Calculated properties

| Crystal | Symmetry | System | Functional | Result |
|---|---|---|---|---|
| potassium magnesium nitride KMgN | P4/nmm | - | r²SCAN+rVV10 | net magnetic moment μ 0.00 Bohr magnetons per atom |
| LiBiP2O7 | P1 | - | DD-r²SCANH with spin-orbit coupling | minimum direct energy gap less the fundamental gap with the dielectric-dependent hybrid DD-r²SCANH 0.13 eV |
| Cs2Ba4I9 | P-1 | - | HSE06 | computed direct band gap 0.43 eV |
| cobalt titanium fluoride CoTiF8 | Imm2 | - | r²SCAN+U | formation energy per atom -2.60 eV/atom |
| ordered W0.5Mo0.5C | P-6m2 | ion: C, by: vacancy | the learned potential PET-MAD (on structures that it relaxed and DFT didn't) | vacancy-mediated C migration barrier (MLIP) 2.68 eV; C vacancy migration barrier for 3D diffusion (machine-learning potential) 4.51 eV |
| rubidium europium oxide RbEuO2 | R-3m | - | r2SCAN | crystal density 6.23 g/cm3; decomposition energy ΔEd (compound minus competing phases) -138 meV per atom; cohesion energy 4.66 eV/atom |
| AgAuBr4 | I4/mcm | - | r²SCAN+rVV10 | net magnetic moment μ 0.00 Bohr magnetons per atom |
| Si2O3(OH)2 | C2 | start: r²SCAN | G₀W₀@r²SCAN | minimum direct band gap Eg (G0W0 on r2SCAN) 9.64 eV; r2SCAN-based G0W0 direct–fundamental gap difference 0.03 eV |
| La-Gd-Ni compound La2GdNi6 | I41/amd | - | r2SCAN | G-modulus 35.1 GPa; Young modulus 96 GPa |
| chromium vanadium oxide Cr2VO6 | Pna21 | - | r²SCAN+U | formation energy per atom -2.24 eV/atom |
| yttrium nickel phosphide YNiP | P63/mmc | - | r2SCAN | G-modulus 67 GPa; Young modulus 173 GPa |
| lithium uranium oxide Li2UO4 | C2/m | - | HSE06 | computed electronic band gap 3.77 eV |
| copper oxide CuO | P6222 | - | r2SCAN | net magnetic moment μ 0.00 Bohr magnetons per atom |
| SrCd2TeO6 | P21 | - | r²SCAN+rVV10 | volume 13.0 A^3/atom |
| MgInAlF6 | F-43m | - | r2SCAN | crystal density 3.96 g/cm3; decomposition energy ΔEd (compound minus competing phases) 97 meV per atom; cohesion energy 4.76 eV/atom |
| BOF | Cmc21 | - | HSE06 | computed electronic band gap 9.05 eV |
| CrRuRhSb | F-43m | - | r2SCAN | crystal density 10.34 g/cm3; decomposition energy ΔEd (compound minus competing phases) 75 meV per atom; cohesion energy 4.63 eV/atom; DOS at EF 0.52 per eV per atom |
| RhOF | P42/m | - | DD-r²SCANH with spin-orbit coupling | minimum direct energy gap less the fundamental gap with the dielectric-dependent hybrid DD-r²SCANH 0.10 eV |
| thallium actinium telluride TlAcTe2 | P4/mmm | - | r²SCAN+rVV10 | formation energy per atom -1.21 eV/atom |
| thallium aluminum telluride TlAlTe2 | I4/mcm | - | HSEsol | volume 30.1 A^3/atom |
| protactinium ruthenium antimonide PaRuSb | Pnma | - | r2SCAN | net magnetic moment μ 0.00 Bohr magnetons per atom |
| SiB2O5 | C2 | - | r2SCAN | formation energy per atom -2.69 eV/atom |
| erbium aluminum nitride ErAlN2 | R-3m | - | r2SCAN | G-modulus 112.1 GPa; Young modulus 286 GPa |
| Ba2H3Cl | P-3m1 | - | r²SCAN+rVV10 | volume 20.2 A^3/atom |